r2SCAN+rVV10 run on single Mo adatom on W(110) with Ni in a quarter of its top layer (remark: the added element's arrangement is assumed) finished: dTS(ad–W), shortest, lowest-barrier hop = 2.31 Å, Δz from the clean surface's topmost atom, at the saddle point of the hop with the lowest activation energy = 1.86 Å, QTAIM (Bader) charge at the saddle point of the lowest-barrier hop = -0.02 e, abs(ms) of the adatom from Hirshfeld partitioning, saddle point of the lowest-barrier hop = 0.00 μB